## gas-phase EI fragmentation GaH3(CO) + e⁻ → [GaH2(CO)]⁺ + H + 2e⁻
ωB97M-V//ωB97X-D3(BJ) results
remark: not checked against measurements
thermodynamic threshold energy at 0 K: 9.94 eV

## a-InZnO (In:Zn = 1:2), O atom (bonded to 1 In and 3 Zn at 1.97 to 2.07 Å), defect-free, quenched sample 1
LAK on r2SCAN geometries results
remark: such values missed their lab check; a learned potential made the glass; the sign means little, as η is near 1
NQCC C_Q for ¹⁷O: 2.42 MHz

## TiN (100), bare, reaction [C6H13S]* + MoO2Cl2 → Cl* + [C6H13S]MoO2Cl at a full inhibitor layer of hexanethiol (bound by HexSH → C6H13S* + ½ H2; 5.6 per nm²), 1.78 nm² cell, gas at 10 Pa
transition-state theory on optB88-vdW//r2SCAN+rVV10 results
remark: not checked against measurements; from a constrained structure, not a true saddle; its electronic state is in doubt; other bonds change too; the top may be a constrained point on the way into the layer; with estimated vibrations
log10 of the site-normalised net rate (s⁻¹) at 250 °C, parallel reactions not considered: -17.6
log10 of the site-normalised net rate (s⁻¹) at 400 °C, parallel reactions not considered: -14.1
log10 of the site-normalised net rate (s⁻¹) at 550 °C, parallel reactions not considered: -11.9

## isolated Fe⁰–Ta⁰ atom pair, lowest electronic state found, relative to the separate atoms
scalar-relativistic LDA results
remark: not checked against measurements; lacks spin-orbit coupling, which matters here
interatomic potential energy U(r) at r = 1 Å: 115.8 eV
interatomic potential energy U(r) at r = 1.1 Å: 64.52 eV
interatomic potential energy U(r) at r = 1.2 Å: 34.17 eV
interatomic potential energy U(r) at r = 1.3 Å: 16.03 eV
interatomic potential energy U(r) at r = 1.4 Å: 5.481 eV
interatomic potential energy U(r) at r = 1.5 Å: -0.458 eV